{"compound": "rhombohedral barium titanate", "space_group": "R3m, No. 160", "system": "vanadium substituting for Ti, -3% (0001) epitaxial strain, dopant fraction 1/7", "method": "PBEsol", "net spin moment of the cell [μB]": 0.924, "largest spin moment on one atom [μB]": 0.479}
{"compound": "2H-silicon carbide", "system": "neutral interstitial H atom (H_{i}), periodic cell with 48 atoms", "method": "revTPSS", "net spin moment of the cell [μB]": 1, "largest spin moment on one atom [μB]": 0.258}
{"compound": "CsHgSb", "space_group": "P63/mmc", "system": "Ge substituting for Sb, 1 in 8", "method": "PW91", "remark": "doubtful: the moment doesn't fit the electron count, so bands are partly filled on this k-mesh", "net spin moment of the cell [μB]": 0.557, "largest spin moment on one atom [μB]": 0.127}
{"compound": "GaIn3Te2Se2", "space_group": "P3m1, No. 156", "system": "neutral In-on-Te antisite defect (InTe) (next to 3 Ga), periodic cell with 32 atoms", "method": "PBE+D3(BJ)", "remark": "doubtful: the moment doesn't fit the electron count, so bands are partly filled on this k-mesh", "net spin moment of the cell [μB]": 0.666, "largest spin moment on one atom [μB]": 0.061}
{"compound": "TiZrBa2O6", "space_group": "P4mm, No. 99", "system": "N substituting for O (NO) (next to 1 Ti and 1 Zr), 8.33% N substitution", "method": "PBE", "net spin moment of the cell [μB]": 1}
{"compound": "MnRb2S2", "space_group": "Ibam, No. 72", "system": "Au substituting for Mn (AuMn), sublattice concentration 1/6", "method": "r²SCAN", "remark": "not the ground state", "net spin moment of the cell [μB]": 24, "largest spin moment on one atom [μB]": 4.152}
{"compound": "Cr2F5", "space_group": "C2/c", "system": "Mn substituting for Cr (6-fold site), 1 in 8", "method": "LDA", "net spin moment of the cell [μB]": 29, "largest spin moment on one atom [μB]": 3.866}
{"compound": "Ba4Ti2PtO10", "space_group": "Cmce", "system": "Nb substituting for Ti, 1 in 4", "method": "PBE", "net spin moment of the cell [μB]": 1, "largest spin moment on one atom [μB]": 0.389}
{"compound": "nickel", "system": "neutral interstitial O atom (O_{i}), periodic cell with 27 atoms", "method": "PBE", "remark": "doubtful", "net spin moment of the cell [μB]": 17.7}
{"compound": "ZnMgO2", "space_group": "R-3m, No. 166", "system": "N substituting for O (NO), -3% biaxial strain in the (0001) plane (cubic {111}), 1 in 14 substituted", "method": "PBEsol", "net spin moment of the cell [μB]": 1, "largest spin moment on one atom [μB]": 0.333}
{"compound": "delafossite silver indium oxide", "space_group": "R-3m, No. 166", "system": "neutral vacancy on the In sublattice (VIn), periodic cell with 28 atoms", "method": "r2SCAN+D3(BJ)", "remark": "doubtful: the moment doesn't fit the electron count, so bands are partly filled on this k-mesh", "net spin moment of the cell [μB]": 0.588, "largest spin moment on one atom [μB]": 0.047}
{"compound": "aluminum antimonide", "space_group": "Cmc21, No. 36", "system": "neutral Al-on-Sb antisite defect (AlSb), (10-10)-oriented, in-plane biaxial strain of -1%, supercell size 32 atoms", "method": "PBE", "remark": "doubtful: the moment doesn't fit the electron count, so bands are partly filled on this k-mesh", "net spin moment of the cell [μB]": 0.623, "largest spin moment on one atom [μB]": 0.035}
{"compound": "MgHgZn2S4", "space_group": "P3m1", "system": "neutral Hg vacancy, 32-atom cell", "method": "r²SCAN", "remark": "doubtful", "net spin moment of the cell [μB]": 0.290, "largest spin moment on one atom [μB]": 0.070}
{"compound": "K2SbNbO6", "space_group": "Pmm2, No. 25", "system": "neutral vacancy on the K sublattice (VK), periodic cell with 40 atoms", "method": "WC", "remark": "doubtful", "net spin moment of the cell [μB]": 0.335, "largest spin moment on one atom [μB]": 0.038}
{"compound": "ferroelectric lithium niobate", "space_group": "R3c, No. 161", "system": "neutral vacancy on the Li sublattice (VLi), periodic cell with 40 atoms", "method": "PBEsol", "net spin moment of the cell [μB]": 1, "largest spin moment on one atom [μB]": 0.096}
{"compound": "rutile MnF2", "space_group": "P42/mnm", "system": "Fe substituting for Mn, 1 in 8", "method": "PBEsol", "net spin moment of the cell [μB]": 1, "largest spin moment on one atom [μB]": 4.415}